[r²SCAN+U] CaCo2O4 in Pmmn: net moment = 0.00 μB per atom
[r²SCAN with the gap of HSE06, with independent particles] As2Br2Zn in R-3m: film's extinction coefficient k at 193 nm = 1.84, film's refractive index n at 193 nm = 2.31
[r²SCAN+rVV10] NaSnP in P63mc: shear modulus = 23 GPa, Young's modulus = 57 GPa
[r2SCAN meta-GGA] Ag9C3Ti4 in R-3m: net moment = 0.00 μB per atom
[DD-r²SCANH with spin-orbit coupling] Ag2MgTe2 in Fdd2: calculated band gap = 1.61 eV
[r2SCAN meta-GGA] fluorite-type Ga2Pt, (211) slab: work function = 4.45 eV
[r²SCAN+rVV10] BeGa2GeN4 in Pc: net moment = 0.00 μB per atom
[phonons alone in r²SCAN, at 300 K] AcGe2NiSi in I4mm: mean free path of electrons at 300 K in r2SCAN = 15.0 nm